First-principles data

compound; case; functional; remark; In 3d ⟨ΔEb⟩ over the 4 sites with bonds to 4 O (zero at the mean In binding energy of the film without defects) [eV]; In 3d ⟨ΔEb⟩ over the 9 sites with bonds to 5 O (zero at the mean In binding energy of the film without defects) [eV]; mean Zn 2p core-level binding-energy shift over 4 Zn sites (relative to the Zn mean in the defect-free film) [eV]; minimum Zn 2p core-level shift (CLS) across 4 Zn sites, referenced to the mean Zn binding energy in the defect-free film [eV]; Zn 2p core-level binding energy shift relative to the Zn average in the defect-free film (maximum over 4 sites where the atom is Zn) [eV]
amorphous In-Ga-Zn oxide (In:Ga:Zn = 2:3:1); metal atom (of those within 4 Å) whose 1s level changes most at an O vacancy (charge +2); r²SCAN ΔSCF; "not checked against measurements; a learned potential made the glass; without the cell's charged background, about 0.2 eV higher per unit of positive charge; some sites include a lasting rearrangement of the glass"; 0.57; 0.47; 0.41; 0.01; 0.90